Formula & System & Theory & Remark & Result \\
\hline
α-cristobalite SiO$_2$ (101) with silanol number α$_{OH}$ = 4.9 nm⁻² (single silanols) & Hf atom (in C9H24HfN3; bonded to 3 N, and to 2 O of the surface) of the adsorbed product of the step O-H* + Hf(NEtMe)4 → O-Hf(NEtMe)3* + HNEtMe, 0.61 nm⁻² coverage & r2SCAN ΔSCF on r2SCAN+rVV10 geometries & not checked against measurements; the product may have lower forms; less sure for a transition metal in a compound & ΔE$_B$(Hf 4f7/2) relative to Hf with 4 N nearest neighbors in gas-phase Hf(NEtMe)4 0.77 eV; initial-state part of the Hf 4f7/2 shift (relative to Hf bonded to 4 N in gaseous Hf(NEtMe)4) 1.18 eV; final-state (screening) part of the Hf 4f7/2 shift (relative to Hf bonded to 4 N in gaseous Hf(NEtMe)4) -0.41 eV \\
pristine ($\bar{1}$11) facet of m-HfO$_2$ & surface Hf atom (bonded to 5 O, and to 2 F of the adsorbate; 1.3 Å below the adsorbate-free surface's top heavy atom) beside reacted ClF3 (split into ClF (on O) and 2 × F (on Hf)), 0.76 nm⁻² coverage & r2SCAN ΔSCF on r2SCAN+rVV10 geometries & its lab check passed, but had no case like this; other products may be lower; less sure for a transition metal in a compound & ΔE$_B$(Hf 4f7/2) relative to the substrate line 0.28 eV; Hf 4f7/2 core-level shift excluding final-state screening, relative to the same line of the substrate 0.04 eV; ΔBE_final(Hf 4f7/2) vs. substrate peak 0.24 eV \\
TiN(111), with a full layer of O in the places of the next N, and H on one O in three & Hf atom (bonded to 4 O, and to O of the surface) of intact adsorbed Hf(OMe)4, coverage 1.08 per nm² & RPBE ΔSCF on r2SCAN+rVV10 geometries & not checked against measurements; an idealized termination; the hole is probably overscreened in this small cell; less sure for a transition metal in a compound & core-level Hf 4f7/2 binding-energy shift (relative to Hf bonded to 4 O in gaseous Hf(OMe)4, after adding the adsorbate-free surface's work function) -1.12 eV \\
O(2×2)/Ru(0001) surface with hcp-site O at 1/4 ML coverage & Hf atom (bonded to 4 I, and to O and 2 Ru of the surface) of intact adsorbed HfI4, 0.99 nm⁻² coverage & r2SCAN ΔSCF on r2SCAN+rVV10 geometries & not checked against measurements; partly dissociated, with a bond stretched by over 18%; a bond of the surface opens; less sure for a transition metal in a compound & XPS chemical shift of Hf 4f7/2 vs. Hf bonded to 4 I in HfI$_4$(g) (adsorbate-free surface work function added) -2.49 eV; initial-state Hf 4f7/2 CLS vs Hf bonded to 4 I in HfI$_4$(g), after adding Φ of the adsorbate-free surface -0.36 eV; final-state (FS) term of the Hf 4f7/2 CLS (ref. Hf bound to 4 I in HfI$_4$ gas, adsorbate-free surface WF added) -2.13 eV \\
bare wurtzite ZnO(10-10) & Hf atom (in C9H24HfN3; bonded to 3 N, and to 2 O of the surface) of the adsorbed product of the step Hf(NEtMe)4 → Hf(NEtMe)3* + NEtMe*, coverage 0.75 per nm² & r2SCAN ΔSCF on r2SCAN+rVV10 geometries & not checked against measurements; the product may have lower forms; less sure for a transition metal in a compound & ΔE$_B$(Hf 4f7/2) relative to Hf with 4 N nearest neighbors in gas-phase Hf(NEtMe)4 1.05 eV; initial-state part of the Hf 4f7/2 shift (relative to Hf bonded to 4 N in gaseous Hf(NEtMe)4) 2.00 eV; final-state (screening) part of the Hf 4f7/2 shift (relative to Hf bonded to 4 N in gaseous Hf(NEtMe)4) -0.95 eV \\
NH$_2$/H-terminated Si(100)-(2×1) (one of each per dimer, all NH$_2$ on the same side of the dimer row) & Hf atom (bonded to 4 Cl, and to 2 N of the surface) of intact adsorbed HfCl4, 0.85 nm⁻² coverage & PBEsol ΔSCF on r2SCAN+rVV10 geometries & not checked against measurements; less sure, as electrons probably drifted into a level that the hole pulls down; less sure for a transition metal in a compound & Hf 4f7/2 BE shift from Hf with 4 bonded Cl neighbors in HfCl$_4$ vapor -3.11 eV \\
hydroxylated α-Al2O3(0001), with 15.3 bridging OH per nm² & Hf atom (in C3H8HfN; bonded to N, and to 3 O of the surface) of the adsorbed product of the step O-H* + (O)2Hf(NEtMe)2* → (O)3Hf(NEtMe)* + HNEtMe (earlier: Hf(NEtMe)4 binds at O-H and loses NEtMe as HNEtMe, then the grafted group loses NEtMe as HNEtMe to another O-H), coverage 0.73 per nm² & PBEsol ΔSCF on r2SCAN+rVV10 geometries & not checked against measurements; the product may have lower forms; less sure for a transition metal in a compound & ΔE$_B$(Hf 4f7/2) relative to Hf with 4 N nearest neighbors in gas-phase Hf(NEtMe)4 -0.54 eV \\
β-Si3N4(0001) with 6.0 NH2 and 6.0 NH per nm² & Hf atom (in C2H11AlHfN3; bonded to 3 N, and to 4 N of the surface) of the adsorbed product of the step Hf-N-H* + AlMe3 → Hf-N-AlMe2* + CH4 (earlier: HfCl4 binds at N-H and loses Cl as HCl, then NH3 replaces the grafted group's Cl with NH2, releasing HCl (three times)), coverage 0.67 per nm² & r2SCAN ΔSCF on r2SCAN+rVV10 geometries & not checked against measurements; the product may have lower forms; less sure for a transition metal in a compound & Hf 4f7/2 BE shift from Hf with 4 bonded Cl neighbors in HfCl$_4$ vapor -5.15 eV; initial-state term of ΔE$_B$(Hf 4f7/2) relative to Hf attached to 4 Cl in HfCl$_4$ gas -3.93 eV; screening term in ΔE$_B$(Hf 4f7/2) relative to Hf bound to 4 Cl in HfCl$_4$(g) -1.22 eV \\
Ge(100)-p(2×2) (clean, buckled dimers) & Hf atom (in Cl3Hf; bonded to 3 Cl, and to 2 Ge of the surface) of the adsorbed product of the step HfCl4 → HfCl3* + Cl*, 0.78 nm⁻² coverage & HSE06 ΔSCF on r2SCAN+rVV10 geometries & not checked against measurements; the product may have lower forms; less sure, as electrons probably drifted into a level that the hole pulls down; less sure for a transition metal in a compound & Hf 4f7/2 BE shift from Hf with 4 bonded Cl neighbors in HfCl$_4$ vapor -2.89 eV \\